Mo(111) with one Mo atom 2.5 Å below the surface replaced by S; RPBE on rescaled rev-vdW-DF2 geometries (remark: the same calculation in rev-vdW-DF2 missed its lab check on pure metals); substitution energy of S for Mo (S referenced to gas-phase H2S minus H2, Mo to solid Mo) 1.95 eV; segregation energy relative to the equivalent site 5.2 Å below the surface (negative if this site is favored) -0.02 eV
Rh in place of one Al atom in the top plane of the Al/Rh-terminated RhAl(110) surface; RPBE on rescaled rev-vdW-DF2 geometries (remark: the same calculation in rev-vdW-DF2 missed its lab check on pure metals); formation energy of substitutional Rh on the Al site (referenced to the elemental solids) 2.35 eV; segregation energy relative to the equivalent site 4.3 Å below the surface (negative if this site is favored) -0.60 eV
Ag at one N site 2.1 Å deep in the TiN(100) slab; BEEF-vdW on rescaled rev-vdW-DF2 geometries (remark: the same calculation in rev-vdW-DF2 missed its lab check on pure metals); replacement energy of N by Ag, with solid Ag as the Ag source and gaseous NH3 minus 3/2 H2 as the N reservoir 7.82 eV; segregation energy relative to the equivalent site 4.3 Å below the surface (negative if this site is favored) -0.13 eV
substitutional La on the Ta site in amorphous Ir45Ta55, mean value over the sites sampled; RPBE on r2SCAN geometries (remark: not checked against measurements; a learned potential made the glass; only 2 sites gave a value); E_f of the substitutional defect relative to bulk La and bulk Ta 2.92 eV
substitutional P on the W site in amorphous W50Si20N30, mean value over the sites sampled; RPBE on r2SCAN geometries (remark: not checked against measurements; a learned potential made the glass); E_f of the substitutional defect relative to bulk P and bulk W 1.18 eV
substitutional Sb on the Ta site in amorphous Ta39Al14N47, mean value over the sites sampled; RPBE on r2SCAN geometries (remark: not checked against measurements; a learned potential made the glass); E_f of the substitutional defect relative to bulk Sb and bulk Ta 2.78 eV
silver incorporated substitutionally at one lattice site 4.0 Å into ferromagnetic nickel from its (111) surface; BEEF-vdW on rescaled rev-vdW-DF2 geometries (remark: the same calculation in rev-vdW-DF2 missed its lab check on pure metals); incorporation energy of Ag in place of Ni with respect to crystalline Ag and ferromagnetic crystalline Ni 1.23 eV
Ag substituting for one Ti atom at a depth of 3.1 Å in Si/Ti-terminated TiSi(210), axes b < c < a; RPBE on rescaled rev-vdW-DF2 geometries (remark: the same calculation in rev-vdW-DF2 missed its lab check on pure metals); formation energy of substitutional Ag on the Ti site (referenced to the elemental solids) 2.95 eV; segregation energy relative to the equivalent site 5.1 Å below the surface (negative if this site is favored) -0.26 eV
Ir substituting for one Si atom at a depth of 3.3 Å in Ni/Si-terminated NiSi(010), indexed with b < a < c; RPBE on rescaled rev-vdW-DF2 geometries (remark: the same calculation in rev-vdW-DF2 missed its lab check on pure metals); formation energy of substitutional Ir on the Si site (referenced to the elemental solids) 1.23 eV; segregation energy relative to the equivalent site 5.0 Å below the surface (negative if this site is favored) -0.96 eV
Pt in place of one Ti atom 0.2 Å below the Si/Ti-terminated Ti5Si3(0001) surface; RPBE on rescaled rev-vdW-DF2 geometries (remark: the same calculation in rev-vdW-DF2 missed its lab check on pure metals); formation energy of substitutional Pt on the Ti site (referenced to the elemental solids) -0.98 eV; segregation energy relative to the equivalent site 5.1 Å below the surface (negative if this site is favored) -1.31 eV
Si-terminated CoSi2(111) with one Co atom 0.7 Å below the surface replaced by Pd; BEEF-vdW on rescaled rev-vdW-DF2 geometries (remark: the same calculation in rev-vdW-DF2 missed its lab check on pure metals; the thin clean slab is slightly more stable with its upper planes slid); incorporation energy of Pd in place of Co with respect to crystalline Pd and ferromagnetic crystalline Co 0.20 eV; segregation energy relative to the equivalent site 3.8 Å below the surface (negative if this site is favored) -0.62 eV
Ir in place of one Zr atom 4.3 Å below the Si-terminated ZrSi2(021) surface, axes c < a < b; BEEF-vdW on rescaled rev-vdW-DF2 geometries (remark: the same calculation in rev-vdW-DF2 missed its lab check on pure metals); formation energy of substitutional Ir on the Zr site (referenced to the elemental solids) 2.86 eV; segregation energy relative to the equivalent site 4.6 Å below the surface (negative if this site is favored) 0.14 eV
Ru(10-11) with one Ru atom 4.4 Å below the surface replaced by Ti; rev-vdW-DF2 (remark: this method missed its lab check on pure metals); formation energy of substitutional Ti on the Ru site (referenced to the elemental solids) -1.09 eV
Rh in place of one Ru atom 2.2 Å below the Ru/Si-terminated CsCl-type RuSi(110) surface; BEEF-vdW on rescaled rev-vdW-DF2 geometries (remark: the same calculation in rev-vdW-DF2 missed its lab check on pure metals); formation energy of substitutional Rh on the Ru site (referenced to the elemental solids) -0.19 eV; segregation energy relative to the equivalent site 4.2 Å below the surface (negative if this site is favored) -0.16 eV
substitutional Pd on the Ta site in amorphous Ta39Al14N47, mean value over the sites sampled; RPBE on r2SCAN geometries (remark: not checked against measurements; a learned potential made the glass); E_f of the substitutional defect relative to bulk Pd and bulk Ta 1.28 eV
substitutional Rh on the Si site 0.6 Å below the Ni-terminated δ-Ni2Si(100) surface, indexed with b < a < c; r2SCAN+rVV10 on rescaled rev-vdW-DF2 geometries (remark: the same calculation in rev-vdW-DF2 missed its lab check on pure metals; the clean slab may be magnetic); formation energy of substitutional Rh on the Si site (referenced to the elemental solids) 2.56 eV
substitutional Pd on the Ta site 0.9 Å below the N-terminated ε-TaN(10-11) surface; RPBE on rescaled rev-vdW-DF2 geometries (remark: the same calculation in rev-vdW-DF2 missed its lab check on pure metals; a host atom moved far off its site); formation energy of substitutional Pd on the Ta site (referenced to the elemental solids) 1.75 eV; segregation energy relative to the equivalent site 3.3 Å below the surface (negative if this site is favored) -1.70 eV
Si-terminated TaSi2(10-12) with one Ta atom 3.3 Å below the surface replaced by Ir; r2SCAN+rVV10 on rescaled rev-vdW-DF2 geometries (remark: the same calculation in rev-vdW-DF2 missed its lab check on pure metals); formation energy of substitutional Ir on the Ta site (referenced to the elemental solids) 0.77 eV; segregation energy relative to the equivalent site 4.2 Å below the surface (negative if this site is favored) -0.40 eV
Si on Ta's site in amorphous Ta39Al14N47, mean over sites; RPBE on r2SCAN geometries (remark: not checked against measurements; a learned potential made the glass); E_f of the substitutional defect relative to bulk Si and bulk Ta 1.82 eV
one Sc-for-Si substitution 4.4 Å deep in tetragonal MoSi2(112) with Si termination; r2SCAN+rVV10 on rescaled rev-vdW-DF2 geometries (remark: the same calculation in rev-vdW-DF2 missed its lab check on pure metals); formation energy of substitutional Sc on the Si site (referenced to the elemental solids) 0.91 eV
Si-terminated NbSi2(10-12) slab with Nb substituted at one Si site 0.4 Å below the surface; rev-vdW-DF2 (remark: this method missed its lab check on pure metals); formation energy of substitutional Nb on the Si site (referenced to the elemental solids) 1.72 eV; segregation energy relative to the equivalent site 4.1 Å below the surface (negative if this site is favored) -0.14 eV
substitutional La on the Ta site in amorphous Ru37Ta37N26, mean value over the sites sampled; RPBE on r2SCAN geometries (remark: not checked against measurements; a learned potential made the glass; only 2 sites gave a value); E_f of the substitutional defect relative to bulk La and bulk Ta 0.93 eV
one Pd atom in Cu(111) (substitutional site, top surface layer); BEEF-vdW on rescaled rev-vdW-DF2 geometries (remark: the same calculation in rev-vdW-DF2 missed its lab check on pure metals); formation energy of substitutional Pd on the Cu site (referenced to the elemental solids) -0.51 eV; segregation energy relative to the equivalent site 4.1 Å below the surface (negative if this site is favored) -0.08 eV
Al-terminated NiAl(100) with one Ni atom 4.3 Å below the surface replaced by Zr; BEEF-vdW on rescaled rev-vdW-DF2 geometries (remark: the same calculation in rev-vdW-DF2 missed its lab check on pure metals; the clean slab may be magnetic); incorporation energy of Zr in place of Ni with respect to crystalline Zr and ferromagnetic crystalline Ni 2.64 eV